The reaction GeH3* + H* → GeH2* + H2(g) (elimination from an adsorbed fragment; the group's H leaves with the other site's H) at neighbouring atoms of two dimers in one row (Ge-GeH3 and Ge-H) on otherwise H-saturated Si(001)(2×1) (2.36 nm² surface cell) was studied in RPBE//r²SCAN+rVV10 (remark: not checked against measurements), where its E_rxn to fully separated products equals 0.65 eV, its energy of reaction to the adsorbed products (desorption not included) equals 0.64 eV and its desorption energy E_des (gaseous product) equals 0.01 eV. Within r²SCAN+rVV10//rev-vdW-DF2, the elementary step ScBr3* → ScBr2* + Br* at the Al/Sc-terminated (111) surface of Al3Sc (remark: this method puts whole depositions too far uphill) is found to have a ΔE of reaction with adsorbates at infinite separation of 0.68 eV. the reaction Ni(dmap)2* → Ni(CH3N(CH3)CH2C(CH3)O)(dmap)* + H* on Ni/Si-terminated NiSi(111) (dmap: 1-dimethylamino-2-propoxide) was studied in r²SCAN+rVV10//rev-vdW-DF2 (remark: this method puts whole depositions too far uphill), where its ΔE of reaction with adsorbates at infinite separation equals -1.72 eV. The reaction PH2* → PH* + H* (decomposition of an adsorbed fragment; the group's H moves to a surface C atom that is bonded to its site) at two bonded surface atoms (Si-PH2 and bare C) on otherwise H-covered 4H-SiC(11-20) (1.07 nm² cell) was studied in r²SCAN+rVV10 (remark: not checked against measurements), where its energy of reaction equals -0.82 eV.